Calculated properties

Task: estimate the PBEsol result for BiS2 (space group C2/m) (+0.8% uniaxial strain along [100]).
Answer: mean atomic volume 23.2 Å³ per atom

Q: What does PBE+U give for monoclinic Cd₃Ni₉O₁₆ (space group C2)?
A: The mean atomic volume is 11.2 Å³ per atom.

Q: What does PET-OMat-S (machine-learned potential) give for tetragonal GaMnCu₂Se₄ (space group I-4) ((001) in-plane biaxial strain of +0.8%)?
A: The mean atomic volume is 22.5 Å³ per atom.

Task: estimate the PET-OMAD-S (machine-learned potential) result for monoclinic Al₅GaAs₆ (space group Cm) (uniaxially strained by +2% along [100]).
Answer: mean atomic volume 23.1 Å³ per atom

Task: estimate the optB88-vdW result for hexagonal WSSe (space group P-6m2).
Answer: mean atomic volume 19.8 Å³ per atom

Task: estimate the PBE result for monoclinic Ni₂PdPtGe₄ (space group Pm).
Answer: mean atomic volume 15.5 Å³ per atom

Q: What does PBE give for rhombohedral VTi₄C₅ (space group R-3m)?
A: The mean atomic volume is 9.9 Å³ per atom.

Q: What does PBEsol give for orthorhombic CoPdLa₂Si₄ (space group Amm2) (at 16 gigapascals)?
A: The mean atomic volume is 16.3 Å³ per atom.

Q: What does optB88-vdW give for InGa3SeS3 (space group P3m1) (-2% uniaxial strain along [0001])?
A: The mean atomic volume is 24.3 Å³ per atom.

Task: estimate the r2SCAN result for monoclinic Cd₂SSe (space group Cm).
Answer: mean atomic volume 27.2 Å³ per atom

Q: What does PET-MAD-S 1.6+D3(BJ) (machine-learned potential) give for alpha-PtO₂ (space group P-3m1) ((0001) in-plane biaxial strain of +3.6%)?
A: The mean atomic volume is 11.6 Å³ per atom.

Task: estimate the PET-OMAD-S (machine-learned potential) result for trigonal MgCaSrBaSi₂O₈ (space group P3m1).
Answer: mean atomic volume 12.7 Å³ per atom

Task: estimate the rev-vdW-DF2 result for Bi2CoNiO6 (space group P4mm) (-2% uniaxial strain along [001]).
Answer: mean atomic volume 11.5 Å³ per atom

Q: What does PBE give for rhombohedral SnGeN₂ (space group R3m)?
A: The mean atomic volume is 17.9 Å³ per atom.

Q: What does PBE give for tetragonal Ti₂ZrHfO₈ (space group I-4)?
A: The mean atomic volume is 10.9 Å³ per atom.

Q: What does PBE give for orthorhombic AlCu₂Ag₂ (space group Immm)?
A: The mean atomic volume is 15.0 Å³ per atom.